Within r²SCAN, TaThLa2O6Cl3 (Pm) is found to have an atomic volume of 16 Å³/atom. Within r2SCAN+rVV10, AlCuSrTe3 (P2_1/m) is found to have a shear modulus G of 25.4 GPa, an elastic modulus (E) of 64.0 GPa, a Poisson's ratio (μ) of 0.26, a density of 5.67 g cm⁻³, a bulk modulus B of 43.1 GPa and an elastic anisotropy (universal index) of 0.49. Y6C3Te2 (C2/m) was studied in r²SCAN, where its total DOS at the Fermi energy calculated with SOC equals 0.30 per eV per atom. Sr2Ir3ZnGe4 (P-4m2) was studied in r²SCAN, where its plasma frequency equals 4.11 eV, its rms band velocity at the Fermi level equals 4.58 ×10⁵ m/s, its product of resistivity and mean free path equals 14.1 ×10⁻¹⁶ Ω m², its lowest plasma frequency ω_p equals 2.49 eV, its ħω_p (max) equals 4.71 eV and its resistivity–mean free path product along the best axis equals 10.8 ×10⁻¹⁶ Ω m². Within r2SCAN+rVV10, C18H21O6P (P1) is found to have a CBM effective mass of 20.00 m₀. PdMgLa (P-62m) was studied in r²SCAN, where its volume-normalised absorption cross-section of a small spherical particle in water over 400–700 nm equals 25 μm²/μm³ and its volume-normalised absorption cross-section of a small spherical particle in water over 700–1350 nm equals 5.6 μm²/μm³. V3Sc2Ge4 (P2_1/c) was studied in r²SCAN, where its V–Ge nearest-neighbor distance equals 2.46 Å and its Sc–Ge nearest-neighbor distance equals 2.72 Å. AuCaBaSi3 (Fmmm) was studied in r²SCAN, where its volume-normalised absorption cross-section of a small spherical particle in water over 400–700 nm equals 10 μm²/μm³ and its volume-normalised absorption cross-section of a small spherical particle in water over 700–1350 nm equals 5.6 μm²/μm³. Zr3Co2Au (P4/mmm) was studied in r²SCAN, where its Zr–Co nearest-neighbor distance equals 2.77 Å and its Zr–Au nearest-neighbor distance equals 2.97 Å. Within r²SCAN, IrFe7 (Im-3m) is found to have a real part of the dielectric function at 633 nm of -1.2 and an imaginary relative permittivity (2nk) at 633 nm of 20. Within r²SCAN, Co8Sn (I4/mmm) is found to have a magnetic moment on the tin atom of -0.03 μ_B. Within r²SCAN, GaBaGeH (P3m1) is found to have a pressure coefficient of the band gap dE_g/dP of 101 meV/GPa, a computed bandgap volume deformation potential α_V of -4.82 eV, a computed logarithmic volume derivative of the minimum direct bandgap of -4.82 eV and a bulk modulus B of 47.8 GPa. Within r2SCAN+rVV10, PdCs2ICl3 (Amm2) is found to have an energy spacing of the two uppermost valence bands of 0.28 eV. Ga2TeSe2 (I4_1md) was studied in r2SCAN+rVV10 shifted to the HSE06 gap, where its long-wavelength index of refraction equals 2.58, its high-frequency dielectric constant ε_∞ equals 6.66, its n at 589 nm equals 2.78, its Δn(λ → ∞) equals 0.001, its Δn(589 nm) equals 0.021 and its photon energy hν at the 1 per micron onset of direct absorption equals 2.84 eV. Bi2LaNa3S6 (C2/m) was studied in HSE06, where its computed energy gap equals 3.0 eV. Y2LiKSe4 (Cmcm) was studied in r2SCAN+rVV10, where its mean Bader atomic volume of potassium equals 20.9 Å³, its mean Bader atomic volume of lithium equals 3.4 Å³, its mean Bader atomic volume of yttrium equals 15.3 Å³ and its mean Bader atomic volume of selenium equals 37.9 Å³.